{"compound": "Ag2ZnGeTeS3", "space_group": "Cm", "method": "r²SCAN", "bulk modulus [GPa]": 58}
{"compound": "La4RuAg", "space_group": "F-43m", "method": "r2SCAN+rVV10", "bulk modulus [GPa]": 51}
{"compound": "BaMnCuAs2", "space_group": "I-4m2", "method": "r²SCAN", "bulk modulus [GPa]": 58}
{"compound": "rhombohedral AlSiTe", "space_group": "R-3m, #166", "method": "r²SCAN", "bulk modulus [GPa]": 25}
{"compound": "rhombohedral La-Zn-Al compound La2Zn12Al5", "space_group": "R-3m, #166", "method": "r²SCAN", "bulk modulus [GPa]": 84}
{"compound": "monoclinic Ba2(O2)F2", "space_group": "C2/m, #12", "method": "r²SCAN", "bulk modulus [GPa]": 67}
{"compound": "CsSnTeSe2", "space_group": "P-1", "method": "r2SCAN+rVV10", "bulk modulus [GPa]": 17}
{"compound": "Ag24CdSn7", "space_group": "Imm2", "method": "r²SCAN", "bulk modulus [GPa]": 90}
{"compound": "HgIn2Se3", "space_group": "R3m", "method": "r2SCAN+rVV10", "bulk modulus [GPa]": 31}
{"compound": "TiRh4Be3", "space_group": "P4/mmm", "method": "r²SCAN", "bulk modulus [GPa]": 223}
{"compound": "orthorhombic ErMn2O5 (erbium manganese oxide)", "space_group": "Pbam, #55", "method": "r²SCAN", "bulk modulus [GPa]": 186}
{"compound": "orthorhombic TlCuHfSe3 (thallium copper hafnium selenide)", "space_group": "Cmcm, #63", "method": "r2SCAN+rVV10", "bulk modulus [GPa]": 46}
{"compound": "ZrPdZn", "space_group": "P63/mmc", "method": "r²SCAN", "bulk modulus [GPa]": 135}
{"compound": "Dy2Ir2Sn", "space_group": "P4/mbm", "method": "r²SCAN", "bulk modulus [GPa]": 118}
{"compound": "La2Pt3CuSi4", "space_group": "P-4m2", "method": "r²SCAN", "bulk modulus [GPa]": 144}
{"compound": "rhombohedral Rh3Te8 (rhodium telluride)", "space_group": "R-3, #148", "method": "r2SCAN+rVV10", "bulk modulus [GPa]": 72}